Within optB88-vdW, Sr$_2$NCl (strontium nitride chloride) (R-3m, No. 166) (remark: doubtful: it includes the strain energy of another functional's geometry) is found to have a ΔH$_f$ of -1.72 eV per atom.